At the MACE-MPA-0+D3(BJ) (machine-learned potential) level, a sheet of Sn2CO2 (+6% biaxial strain in its plane) shows a lowest optical-branch frequency at the BZ center (negative for an imaginary mode) of 103.3 cm⁻¹.
At the PBE level, a 2D form of Ga2SbAsSe3Te3 (remark: doubtful) shows an ionization potential of 5.28 eV.
According to GW (G0W0@PBE), rutile germania has a computed energy band gap of 2.74 eV. As measured, GeO2 (P42/mnm) has an optical gap of 5.35 eV (rutile, direct-allowed transition).
According to PBEsol, GaAgPtIn in F-43m has an average vF of 7.792 10⁵ m/s.
According to r²SCAN+rVV10, a sheet of TiVHfS6 has an ionization potential of 6.15 eV.
According to HSE06@PBE, Mo2W2Se7Te in Cm (+1.5% (100) biaxial strain, out-of-plane dimension fixed) has a computed lowest direct bandgap of 1.482 eV.
At the LAK level, FeBC in P6_3mc shows a magnetic moment per atom of 1.00 μB/atom.
According to r2SCAN, MgCuO2 in P-6m2 (+2% biaxial strain in the (0001) plane) (remark: doubtful: the k-mesh, or the interpolation on it, may be too coarse) has a strain energy of 5.553 meV/atom.
According to PBEsol, PdCo in Cmmm (+1% [001] uniaxial strain) has an average volume per atom of 12.7 Å^3/atom.
According to r2SCAN, B2 CoAl in Pm-3m (at 10 GPa) has an average volume per atom of 10.7 Å^3/atom.
At the PBE level, NiMn6Dy3C2 in R-3m shows a unit-cell edge length a of 5.217 Å and a unit-cell parameter c of 21.27 Å.
At the Vashishta (force field) level, α-cristobalite SiO2 in P41212 (-1.2% biaxial strain in the (001) plane) shows a strain energy of 0.911 meV/atom and an avg. in-plane stress (+ = tension) of -0.895 GPa.
At the MACE-MPA-0 (machine-learned potential) level, Zn2CdSeTe2 in Cm shows an average volume per atom of 29.7 Å^3/atom.
At the MACE-MPA-0+D3(BJ) (machine-learned potential) level, CdRb2SeSO6 in R-3m (100% unlike-species pairs, R-3m ordering) shows an average volume per atom of 17.0 Å^3/atom.
According to MACE-MPA-0 (machine-learned potential), CaAg2O2 in I41/amd has an average volume per atom of 16.1 Å^3/atom.
According to rSCAN, Al4P2BiSb in Pmm2 (-2.4% [010] uniaxial strain) has a computed lowest direct bandgap of 0.529 eV.